{"formula": "the intermediate in the aqueous cleavage of the V-O bond of VO(OH)2-OVO(OH)2 (a cluster model of V2O5) by HCl", "case": "3 further explicit waters, etchant at 1 mol/L, its parts already together, a path on which the metal first binds the new group; at this point: with the bond whole and a new group other than water on the metal", "xc": "B3LYP-D4/C-PCM", "V-O bond distance (bond to the leaving group) [Å]": 1.889, "interatomic distance between V and Cl in the new bond [Å]": 2.225, "angle between the newly bound group and the leaving group at the reaction center [deg]": 110}
{"formula": "gaseous V(O)Me3⁺", "case": "doublet, rearranged, cation of: trimethyloxovanadium", "xc": "ωB97X-D3(BJ)", "V–O separation [Å]": 1.530, "shortest vanadium–carbon distance [Å]": 1.983}
{"formula": "gaseous VO", "case": "name: vanadium monoxide", "xc": "ωB97X-D3(BJ)", "V–O separation [Å]": 1.566}
{"formula": "gaseous VO(NEt2)3", "xc": "PBE0-D3(BJ)", "d_V-O (central atom-ligand bond) [Å]": 1.571, "d_V-N (central atom-ligand bond) [Å]": 1.852, "q(V) of the central atom, IAO [e]": 1.32, "QTAIM atomic charge q(V) at the central atom [e]": 2.10}
{"formula": "transition state in the aqueous cleavage of the V-O bond of VO(OH)2-OVO(OH)2 (a cluster model of V2O5) by acid hydrolysis with H3O⁺", "case": "3 further explicit waters, etchant at 1 mol/L, hydrolysis; at this point: V-O breaks", "xc": "B3LYP-D4/C-PCM", "V-O bond distance (bond to the leaving group) [Å]": 2.984, "magnitude of the imaginary frequency ν‡ [cm-1]": 40}